First-principles data

Crystal, System, Functional, Remark, Shortest Sn–N bond length [angstrom], Sn-N bond length (max) [angstrom], Sn–O bond length to the surface [angstrom], Height z (z = 0 at the top heavy atom of the adsorbate-free surface) [angstrom]
hydroxylated monoclinic HfO2 (-111) facet with 2.3 terminal OH and 2.3 μ-OH groups per nm², "Sn atom (bonded to 4 N, and to O of the surface) of intact adsorbed Sn(NMe2)4, θ = 0.76 nm⁻²", r2SCAN+rVV10, "at best metastable, as a reacted form is lower", 2.07, 2.16, 2.36, 1.4